{"formula": "Th2AsTe", "sg": "R-3m", "case": "spin-orbit: if heavy", "xc": "the Boltzmann equation for a metal (r2SCAN, scaled by Ziman's formula, with PBEsol's spin-orbit correction)", "phonon-limited resistivity at 77 K by Ziman's formula in r2SCAN, with any correction for spin-orbit coupling [μΩ cm]": 7.81}
{"formula": "Si3Te4", "sg": "R-3m", "xc": "the Boltzmann equation for a metal (r2SCAN, scaled by Ziman's formula, with PBEsol's spin-orbit correction)", "phonon-limited resistivity at 77 K by Ziman's formula in r2SCAN, with any correction for spin-orbit coupling [μΩ cm]": 14.03}
{"formula": "WRu4Ga3", "sg": "R-3m", "xc": "the Boltzmann equation for a metal (r2SCAN, scaled by Ziman's formula, with PBEsol's spin-orbit correction)", "phonon-limited resistivity at 77 K by Ziman's formula in r2SCAN, with any correction for spin-orbit coupling [μΩ cm]": 2.98}
{"formula": "Ta2Re", "sg": "I4/mmm", "xc": "the Boltzmann equation for a metal (r2SCAN, scaled by Ziman's formula, with PBEsol's spin-orbit correction)", "phonon-limited resistivity at 77 K by Ziman's formula in r2SCAN, with any correction for spin-orbit coupling [μΩ cm]": 0.86}
{"formula": "Hf3GeC", "sg": "Cmcm", "xc": "the Boltzmann equation for a metal (r2SCAN, scaled by Ziman's formula, with PBEsol's spin-orbit correction)", "phonon-limited resistivity at 77 K by Ziman's formula in r2SCAN, with any correction for spin-orbit coupling [μΩ cm]": 4.52}
{"formula": "SrAuIn3", "sg": "I4mm", "xc": "the Boltzmann equation for a metal (r2SCAN, scaled by Ziman's formula, with PBEsol's spin-orbit correction)", "phonon-limited resistivity at 77 K by Ziman's formula in r2SCAN, with any correction for spin-orbit coupling [μΩ cm]": 3.66}
{"formula": "Ni3InSn2", "sg": "P6/mmm", "xc": "the Boltzmann equation for a metal (r2SCAN, scaled by Ziman's formula, with PBEsol's spin-orbit correction)", "phonon-limited resistivity at 77 K by Ziman's formula in r2SCAN, with any correction for spin-orbit coupling [μΩ cm]": 1.36}
{"formula": "Pt3Ag5", "sg": "R-3m", "xc": "the Boltzmann equation for a metal (r2SCAN, scaled by Ziman's formula, with PBEsol's spin-orbit correction)", "phonon-limited resistivity at 77 K by Ziman's formula in r2SCAN, with any correction for spin-orbit coupling [μΩ cm]": 1.58}
{"formula": "Ba2PtGe3", "sg": "Fmmm", "xc": "the Boltzmann equation for a metal (r2SCAN, scaled by Ziman's formula, with PBEsol's spin-orbit correction)", "phonon-limited resistivity at 77 K by Ziman's formula in r2SCAN, with any correction for spin-orbit coupling [μΩ cm]": 26.06}
{"formula": "Sc3SnN", "sg": "Pm-3m", "xc": "the Boltzmann equation for a metal (r2SCAN, scaled by Ziman's formula, with PBEsol's spin-orbit correction)", "phonon-limited resistivity at 77 K by Ziman's formula in r2SCAN, with any correction for spin-orbit coupling [μΩ cm]": 3.55}
{"formula": "Ni2HfSb", "sg": "P63/mmc", "xc": "the Boltzmann equation for a metal (r2SCAN, scaled by Ziman's formula, with PBEsol's spin-orbit correction)", "phonon-limited resistivity at 77 K by Ziman's formula in r2SCAN, with any correction for spin-orbit coupling [μΩ cm]": 8.71}
{"formula": "Sc5GeTe4", "sg": "R-3m", "case": "spin-orbit: if heavy", "xc": "the Boltzmann equation for a metal (r2SCAN, scaled by Ziman's formula, with PBEsol's spin-orbit correction)", "phonon-limited resistivity at 77 K by Ziman's formula in r2SCAN, with any correction for spin-orbit coupling [μΩ cm]": 6.73}
{"formula": "Mg3TaIr4", "sg": "Im-3m", "case": "spin-orbit: if heavy", "xc": "the Boltzmann equation for a metal (r2SCAN, scaled by Ziman's formula, with PBEsol's spin-orbit correction)", "phonon-limited resistivity at 77 K by Ziman's formula in r2SCAN, with any correction for spin-orbit coupling [μΩ cm]": 1.17}
{"formula": "Hf3AsN", "sg": "Cmcm", "xc": "the Boltzmann equation for a metal (r2SCAN, scaled by Ziman's formula, with PBEsol's spin-orbit correction)", "phonon-limited resistivity at 77 K by Ziman's formula in r2SCAN, with any correction for spin-orbit coupling [μΩ cm]": 5.45}
{"formula": "PdTe2", "sg": "P-3m1", "xc": "the Boltzmann equation for a metal (r2SCAN, scaled by Ziman's formula, with PBEsol's spin-orbit correction)", "phonon-limited resistivity at 77 K by Ziman's formula in r2SCAN, with any correction for spin-orbit coupling [μΩ cm]": 5.72}
{"formula": "SrCa2Ir", "sg": "Pnma", "case": "spin-orbit: if heavy", "xc": "the Boltzmann equation for a metal (r2SCAN, scaled by Ziman's formula, with PBEsol's spin-orbit correction)", "phonon-limited resistivity at 77 K by Ziman's formula in r2SCAN, with any correction for spin-orbit coupling [μΩ cm]": 12.01}
{"formula": "Hf2GaN", "sg": "P63/mmc", "xc": "the Boltzmann equation for a metal (r2SCAN, scaled by Ziman's formula, with PBEsol's spin-orbit correction)", "phonon-limited resistivity at 77 K by Ziman's formula in r2SCAN, with any correction for spin-orbit coupling [μΩ cm]": 4.21}
{"formula": "CsCl-type CaHg", "sg": "Pm-3m", "xc": "the Boltzmann equation for a metal (r2SCAN, scaled by Ziman's formula, with PBEsol's spin-orbit correction)", "phonon-limited resistivity at 77 K by Ziman's formula in r2SCAN, with any correction for spin-orbit coupling [μΩ cm]": 3.96}
{"formula": "WAlSi", "sg": "P3212", "xc": "the Boltzmann equation for a metal (r2SCAN, scaled by Ziman's formula, with PBEsol's spin-orbit correction)", "phonon-limited resistivity at 77 K by Ziman's formula in r2SCAN, with any correction for spin-orbit coupling [μΩ cm]": 6.87}
{"formula": "TiTaN", "sg": "P4/nmm", "case": "spin-orbit: if heavy", "xc": "the Boltzmann equation for a metal (r2SCAN, scaled by Ziman's formula, with PBEsol's spin-orbit correction)", "phonon-limited resistivity at 77 K by Ziman's formula in r2SCAN, with any correction for spin-orbit coupling [μΩ cm]": 4.72}
{"formula": "W6Mo", "sg": "R-3", "xc": "the Boltzmann equation for a metal (r2SCAN, scaled by Ziman's formula, with PBEsol's spin-orbit correction)", "phonon-limited resistivity at 77 K by Ziman's formula in r2SCAN, with any correction for spin-orbit coupling [μΩ cm]": 0.82}
{"formula": "hafnium tritelluride", "sg": "P21/m", "xc": "the Boltzmann equation for a metal (r2SCAN, scaled by Ziman's formula, with PBEsol's spin-orbit correction)", "phonon-limited resistivity at 77 K by Ziman's formula in r2SCAN, with any correction for spin-orbit coupling [μΩ cm]": 20.17}
{"formula": "Hf5ZnSb3", "sg": "P63/mcm", "xc": "the Boltzmann equation for a metal (r2SCAN, scaled by Ziman's formula, with PBEsol's spin-orbit correction)", "phonon-limited resistivity at 77 K by Ziman's formula in r2SCAN, with any correction for spin-orbit coupling [μΩ cm]": 12.96}
{"formula": "HfAu3", "sg": "Pmmn", "xc": "the Boltzmann equation for a metal (r2SCAN, scaled by Ziman's formula, with PBEsol's spin-orbit correction)", "phonon-limited resistivity at 77 K by Ziman's formula in r2SCAN, with any correction for spin-orbit coupling [μΩ cm]": 5.34}